We ran PBEsol on InNaO [P4/mmm] (under biaxial strain of +1% in the (001) plane) and found that its unit cell dimension a is 3.380 Å, its unit cell dimension c is 4.437 Å, its mass density is 5.038 g/cc, its average nearest-neighbor distance ⟨d_NN⟩ is 2.276 Å, its smallest first-neighbour distance of sodium is 2.390 Å and its distance from sodium to the furthest atom in its first coordination sphere is 2.390 Å.
We ran PBEsol on zinc-blende ScN [F-43m] and found that its mass density is 3.437 g/cc, its average nearest-neighbor distance ⟨d_NN⟩ is 2.099 Å, its unit cell dimension a is 4.848 Å and its average Sc-site bond length (4 nearest neighbors) is 2.099 Å. As measured, ScN (Fm-3m) has a density of 4.2 g/cm³.
When BaHfO6SnTi [F-43m] is calculated with PBE, the direction-averaged hole mass m_h (harmonic mean) is 0.822 m0.
When LaMgO4Y [I4mm] is calculated with r2SCAN, the atomic volume is 13 Å³ per atom.
We ran MACE-MPA-0 (machine-learned potential) on Al8CoCu2Pt [C222] and found that its enthalpy of formation is -0.4 eV per atom.
When beta-quartz silicon dioxide (uniaxial strain ∥ [1-100]: +1.5%, transverse dimensions constant) is calculated with GLLB-SC (remark: doubtful), the direction-averaged hole mass m_h (harmonic mean) is 2.984 m0.
When indium(III) phosphide (InP) [P63mc] (at the lattice parameters of InAs) is calculated with PBEsol, the lowest optical phonon frequency at Γ (imaginary shown as negative) is 57.26 cm-1.
When Ge2IrNi [P21/m] is calculated with PET-OMat-S (machine-learned potential) (remark: without LO-TO splitting), the maximum zone-center phonon frequency (no LO-TO splitting) is 262 cm-1.